Computed values

crystal  system  functional  remark  result
C2H4(a) → CH2CH(a) + H(a) on the Si-terminated (112) face of the tetragonal polymorph of MoSi2  -  rev-vdW-DF2  not checked against measurements  ΔrE for separately adsorbed species 0.19 eV
reaction Al(N(CH3)2)3* → Al(N(CH3)2)2* + N(CH3)2* on Al-terminated RuAl(100)  -  RPBE//rev-vdW-DF2  this method puts whole depositions too far uphill  ΔrE for separately adsorbed species 0.12 eV
a-TiO2 with a surface OH coverage of 4.1 per nm²  reaction O-H* + Hf(NMe2)4 → O-Hf(NMe2)3* + HNMe2 (Hf(NMe2)4 = tetrakis(dimethylamido)hafnium) at a full inhibitor layer of pyridine (bound by pyridine + H* → C5H6N*; 1.4 per nm²), 1.46 nm² cell  rev-vdW-DF2//r²SCAN+rVV10  not checked against measurements; includes a rearrangement of the surface; one patch of a glass that a learned potential made; the reference layer relaxed to a lower form  reaction energy before product desorption, relative to the separated reactants -1.93 eV; reaction energy from the separated reactants to the separated products -1.29 eV
hydrogenated amorphous silicon carbonitride (SiCN:H) with 39% H (modelled as Si36N22C28H54)  reaction Si-C + H2 → Si-H + H-C of one molecule with one Si-C bond, at one 1.89 Å bond picked for a low product, with the attacked Si bonded to 1 H, 1 N and 2 C, and the leaving C to 1 H and 3 Si at angles of 90°, 110° and 146° to the bond  r²SCAN+rVV10  this method missed its lab check on reaction energies; the glass is a bond-switching model  reaction energy ΔE referenced to the isolated molecule and the bare glass, negative if favorable -1.13 eV
the reaction MoCl3* → MoCl2* + Cl* on Si-terminated Mo5Si3(110)  -  RPBE//rev-vdW-DF2  this method puts whole depositions too far uphill  ΔrE for separately adsorbed species -0.06 eV
amorphous SiO2 with 4.1 OH per nm²  reaction O-H* + Mo(NtBu)2(NMe2)2 → O-Mo(NtBu)(NHtBu)(NMe2)2* (Mo(NtBu)2(NMe2)2 = bis(tert-butylimido)bis(dimethylamido)molybdenum), 1.45 nm² cell  r²SCAN+rVV10  not checked against measurements; one patch of a glass that a learned potential made; the reference surface relaxed to a lower form; the slab has a lower form  reaction energy before product desorption, relative to the separated reactants -1.75 eV
Si(111), with one H on each top Si atom  etch step (*Si)SiCl3 → *SiCl + SiCl2(g) (SiCl2 leaving; once the site has reacted with 2 HCl), 1.15 nm² cell  HSE06-D3(BJ)//r²SCAN+rVV10  r2SCAN+rVV10 missed its lab check on desorption  ΔE_rxn including desorption of the products 1.95 eV; energy to desorb the gaseous product 0.50 eV
*CH3N(CH2)CH3 + *O → *CH3N(CH)CH3 + *OH on Ru(0001)  -  optB88-vdW//rev-vdW-DF2  not checked against measurements  ΔrE for separately adsorbed species 0.49 eV
Si4O5N2 (amorphous)  reaction Si-O + NH3 → Si-NH2 + H-O of one molecule with one Si-O bond, lowest found in a search over such bonds  rev-vdW-DF2 on r²SCAN+rVV10 geometries  the same calculation in r2SCAN+rVV10 missed its lab check on reaction energies; a learned potential made the glass  reaction energy ΔE referenced to the isolated molecule and the bare glass, negative if favorable -0.42 eV
MoO2Br2* → MoO2Br* + Br* on Mo(110)  -  RPBE//rev-vdW-DF2  this method puts whole depositions too far uphill  ΔrE for separately adsorbed species -0.31 eV
CH2NH(a) → CH2N(a) + H(a) on the Si-terminated (112) face of the tetragonal polymorph of WSi2  -  rev-vdW-DF2  not checked against measurements  ΔrE for separately adsorbed species -0.29 eV
the reaction CH3N(C)CH3* → CH3N(C)CH2* + H* on Cu(111)  -  RPBE//rev-vdW-DF2  not checked against measurements  ΔrE for separately adsorbed species 1.23 eV
SiHI* → SiI* + H* on the Si-terminated NbSi2(10-12) surface  -  rev-vdW-DF2  not checked against measurements; a pose with a barely broken bond is lower  ΔrE for separately adsorbed species -0.45 eV
reaction Ir(MeCp)(cod)* → Ir(cyclo[C(CH2)CHCHCHCH])(cod)* + H* on Ir(111)  cod: 1,5-cyclooctadiene  rev-vdW-DF2  this method puts whole depositions too far uphill  ΔrE for separately adsorbed species -2.85 eV
reaction Ir(C2H4)(Cp)* → Ir(C2H4)* + (Cp)* on Al/Ir-terminated IrAl(110)  -  RPBE//rev-vdW-DF2  this method puts whole depositions too far uphill  ΔrE for separately adsorbed species -0.15 eV
Rh(CH2CHCH2)2(CH2CHCH)(a) → Rh(CH2CHCH2)2(a) + CH2CHCH(a) on the rhodium (111) surface  -  optB88-vdW//rev-vdW-DF2  this method puts whole depositions too far uphill  ΔrE for separately adsorbed species -0.08 eV
reaction Al(iPr-amd)I* → AlI* + iPr-amd* on Al/Co-terminated CoAl(110)  iPr-amd: N,N'-diisopropylacetamidinate  optB88-vdW//rev-vdW-DF2  this method puts whole depositions too far uphill; a bond is so stretched that an adsorbate may be little more than its pieces  ΔrE for separately adsorbed species 1.09 eV
the reaction SiCl2CH2CHCH2* → SiClCH2CHCH2* + Cl* on Si-terminated IrSi(011) (axes b < a < c)  -  RPBE//rev-vdW-DF2  not checked against measurements  ΔrE for separately adsorbed species -0.42 eV
the reaction Al(CH3CH(CH2)CH3)2* + TiCl4* → Al(CH3CH(CH2)CH3)2Cl* + TiCl3* on Al-terminated γ-TiAl(110)  -  optB88-vdW//rev-vdW-DF2  this method puts whole depositions too far uphill  ΔrE for separately adsorbed species 0.31 eV
I loss from TiI3* to give TiI2* and I* on Si-terminated C49-TiSi2(021) (a axis shortest, b axis longest)  -  RPBE//rev-vdW-DF2  this method puts whole depositions too far uphill  ΔrE for separately adsorbed species -0.57 eV
fragmentation of surface-bound SiH3N(C(CH3)(NCH(CH3)2))(CH(CH3)2) into the adsorbates N,N'-diisopropylacetamidinate and SiH3 on the cobalt/silicon-terminated (100) face of CoSi  iPr-amd: N,N'-diisopropylacetamidinate  r²SCAN+rVV10//rev-vdW-DF2  not checked against measurements; the slab's lower magnetic state isn't used  ΔrE for separately adsorbed species -0.60 eV
dissociation of adsorbed cyclo[C(CH2CH3)(SiCl3)CHCHCHCH] into adsorbed EtCp and SiCl3 on the Ni/Si-terminated (111) surface of NiSi  -  rev-vdW-DF2  not checked against measurements  ΔrE for separately adsorbed species -1.23 eV
dissociation of adsorbed CH2CHCHCH2 into adsorbed CH2CHCHCH and H on the N/Ti-terminated TiN(100) surface  -  rev-vdW-DF2  not checked against measurements  ΔrE for separately adsorbed species 1.47 eV
reaction CH3CH2CHC* → CH3CHCHC* + H* on Ru/Si-terminated CsCl-type RuSi(110)  -  optB88-vdW//rev-vdW-DF2  not checked against measurements  ΔrE for separately adsorbed species 0.37 eV